First-principles data

AlB2-type MgB2 (space group P6/mmm), (10-12) surface
functional: r2SCAN meta-GGA
workfunction: 3.5 eV

Hf$_6$ON(11$\bar{2}$3) slab (space group R$\bar{3}$)
functional: r2SCAN meta-GGA
workfunction: 3.9 eV

Zr2O (space group P-3m1), (0001) surface
functional: r2SCAN meta-GGA
workfunction: 4.0 eV

MgSrGe(101) slab (space group Pnma)
functional: r2SCAN meta-GGA
workfunction: 2.4 eV

RhBa$_3$O$_5$(011) slab (space group Immm)
functional: r2SCAN meta-GGA
workfunction: 2.0 eV

Al$_8$Mn$_4$Tb(001) slab (space group I4/mmm)
functional: r2SCAN meta-GGA
workfunction: 3.6 eV

samarium nickel silicide Sm3NiSi2 (space group Pnma), (2 0 1) surface, no spin
functional: DFT (PBEsol)
workfunction: 3.4 eV

Heusler Ni2MnSb (space group Fm-3m), (111) surface
functional: r2SCAN meta-GGA
workfunction: 4.8 eV

Tl$_2$Ho$_6$C(111) slab (space group Fm$\bar{3}$m)
functional: r2SCAN meta-GGA
workfunction: 3.6 eV

NdRu2B2 (space group Fddd), (010) surface
functional: r2SCAN meta-GGA
workfunction: 4.0 eV

Zr$_8$Mg(331) slab (space group Cmcm)
functional: r2SCAN meta-GGA
workfunction: 3.8 eV

TiMo7 (space group P4/mmm), (211) surface
functional: r2SCAN meta-GGA
workfunction: 3.8 eV

Ir$_4$Y$_5$Ge$_{10}$(310) slab (space group P4/mbm)
functional: r2SCAN meta-GGA
workfunction: 4.5 eV

Cd$_8$Ag$_3$Ba$_3$(100) slab (space group Immm)
functional: r2SCAN meta-GGA
workfunction: 3.2 eV

Hf6In2N (space group P-3m1), (02-21) surface
functional: r2SCAN meta-GGA
workfunction: 3.9 eV

Ag2TiIn (space group Fm-3m), (100) surface
functional: r2SCAN meta-GGA
workfunction: 4.2 eV

Mg$_2$BaLi$_{10}$(010) slab (space group Fmmm)
functional: r2SCAN meta-GGA
workfunction: 2.9 eV

Sc2SeS (space group R-3m), (10-14) surface
functional: r2SCAN meta-GGA
workfunction: 2.8 eV

ReSc$_3$O(110) slab (space group Cmcm)
functional: r2SCAN meta-GGA
workfunction: 3.1 eV

D03 GaFe$_3$(311) slab
functional: r2SCAN meta-GGA
workfunction: 4.0 eV

scandium digermanide(010) slab (space group Cmcm)
functional: DFT-LDA
workfunction: 4.9 eV

V3Te (space group Pm-3n), (100) surface
functional: r2SCAN meta-GGA
workfunction: 3.7 eV

GaSc$_2$P(111) slab (space group Cmcm)
functional: r²SCAN+rVV10
workfunction: 4.0 eV

B2 RuGa (space group Pm-3m), (221) surface
functional: r2SCAN meta-GGA
workfunction: 4.8 eV

Rh$_4$Mg$_3$Sc(01$\bar{1}$8) slab (space group R$\bar{3}$m)
functional: r2SCAN meta-GGA
workfunction: 4.2 eV

CaAc2Ge2 (space group P4/mbm), (110) surface
functional: r²SCAN+rVV10
workfunction: 2.7 eV

Al$_2$Y$_2$Ge$_3$(20$\bar{1}$) slab (space group C2/m)
functional: r2SCAN meta-GGA
workfunction: 4.0 eV

WNb$_3$(210) slab (space group Fm$\bar{3}$m)
functional: r2SCAN meta-GGA
workfunction: 4.0 eV

Sn$_3$ZnZr$_5$(0001) slab (space group P6$_3$/mcm)
functional: r2SCAN meta-GGA
workfunction: 3.4 eV

Hf3Zr2Si4 (space group P41212), (102) surface
functional: r2SCAN meta-GGA
workfunction: 3.9 eV

GaPtTi$_2$(112) slab (space group I4/mmm)
functional: r2SCAN meta-GGA
workfunction: 4.4 eV

Mg2RuSi2 (space group C2/m), (001) surface
functional: r2SCAN meta-GGA
workfunction: 4.3 eV